Crystal  System  Method  Remark  on-site force constant of Li along the softest direction [eV/Å²]  Li self-force constant in the principal direction of intermediate stiffness [eV/Å²]  on-site IFC of Li (stiffest axis) [eV/Å²]
3C-silicon carbide  lithium substituting for silicon (Li_Si), charge -1, 2 unpaired electrons  DFT-PBEsol  rough, as its electronic state depends on the k-points; sensitive to a small gap between the defect's levels  4.2  4.4  7.2